Within HSE06+D3(BJ)//r2SCAN+rVV10, Re_2/β-Si₃N₄(101̄0) with surface NH₂ and NH densities of 4.5 and 4.5 nm⁻², respectively (most favorable adsorption geometry found, cluster unreacted with the surface) (remark: the same calculation in r2SCAN+rVV10 missed its lab check; may include a change of the surface itself; the flat form isn't level) is found to have an E_b = [n E_adatom/slab − E_cluster/slab − (n − 1) E_slab]/n of 1.68 eV, an energy to remove one atom from the cluster as an isolated adatom of 3.36 eV and a mean adsorption energy per atom relative to free atoms (positive = exothermic) of 2.43 eV.

Within PBEsol, Pd_6 on single-layer MoTe₂ (most favorable adsorption geometry found, cluster unreacted with the surface) (remark: the same calculation in r2SCAN+rVV10 missed its lab check) is found to have an E_b = [n E_adatom/slab − E_cluster/slab − (n − 1) E_slab]/n of 0.24 eV, an energy to remove one atom from the cluster as an isolated adatom of 0.49 eV, an energy per atom above the bulk-metal reference of 1.25 eV and a mean adsorption energy per atom relative to free atoms (positive = exothermic) of 3.19 eV.

Within rev-vdW-DF2, a 5-atom Cu cluster adsorbed on Cl-passivated Si(100)-2×1, one Cl bonded to every dimer atom (most favorable adsorption geometry found, cluster unreacted with the surface) (remark: the same calculation in r2SCAN+rVV10 missed its lab check; an atom lies within the surface; includes the cost of raising sunken adatoms to the surface; rests on an intact structure that is metastable against reacting with the surface) is found to have an E_b = [n E_adatom/slab − E_cluster/slab − (n − 1) E_slab]/n of 0.59 eV and an energy to remove one atom from the cluster as an isolated adatom of 0.78 eV.

Within PBEsol, 2-atom iron cluster on an unsupported MoS₂ monolayer with one out of 16 upper-layer S atoms missing (most favorable adsorption geometry found, cluster unreacted with the surface) (remark: the same calculation in r2SCAN+rVV10 missed its lab check; each separated part has a vacancy of its own; a cluster changed between flat and heaped in this method; its magnetic state differs between methods) is found to have an E_b = [n E_adatom/slab − E_cluster/slab − (n − 1) E_slab]/n of -0.18 eV and an energy to remove one atom from the cluster as an isolated adatom of -0.37 eV.

Sb_5 cluster on the clean GaAs(110) surface (most favorable adsorption geometry found, cluster unreacted with the surface) was studied in r2SCAN+rVV10 (remark: this method missed its lab check), where its E_b = [n E_adatom/slab − E_cluster/slab − (n − 1) E_slab]/n equals 0.84 eV, its energy to remove one atom from the cluster as an isolated adatom equals 0.60 eV, its mean adsorption energy per atom relative to free atoms (positive = exothermic) equals 2.75 eV and its binding energy relative to separate adsorbed clusters of 3 and 2 atoms (positive if bound) equals 1.48 eV.

Mo_6 on clean monoclinic WO₃(001) (most favorable adsorption geometry found, cluster unreacted with the surface) was studied in rev-vdW-DF2 (remark: the same calculation in r2SCAN+rVV10 missed its lab check; an atom lies within the surface; includes the cost of raising sunken adatoms to the surface; rests on an intact structure that is metastable against reacting with the surface), where its E_b = [n E_adatom/slab − E_cluster/slab − (n − 1) E_slab]/n equals -0.14 eV and its energy to remove one atom from the cluster as an isolated adatom equals -0.12 eV.

a 4-atom Zn cluster on θ-TaN(0001), with a full layer of NH in the places of the next N (lowest form found, unreacted with the surface) was studied in RPBE (remark: the same calculation in r2SCAN+rVV10 missed its lab check; a larger cell may hold a lower, longer shape; a cluster changed between flat and heaped in this method; an idealized termination), where its E_b = [n E_adatom/slab − E_cluster/slab − (n − 1) E_slab]/n equals 0.11 eV, its energy per atom above the bulk-metal reference equals 0.62 eV and its mean adsorption energy per atom relative to free atoms (positive = exothermic) equals 0.12 eV.

Within r2SCAN+rVV10, a 2-atom Bi cluster on bare TaC(100) (lowest form found, unreacted with the surface) (remark: this method missed its lab check) is found to have an E_b = [n E_adatom/slab − E_cluster/slab − (n − 1) E_slab]/n of -0.16 eV, an energy to remove one atom from the cluster as an isolated adatom of -0.32 eV and a mean adsorption energy per atom relative to free atoms (positive = exothermic) of 2.76 eV.